DFT results

## Ga2Al5P4As3 in R3m, neutral Al vacancy (site 1 of 5), 42-atom cell, from the pure elements
r2SCAN results
formation energy: 5.4 eV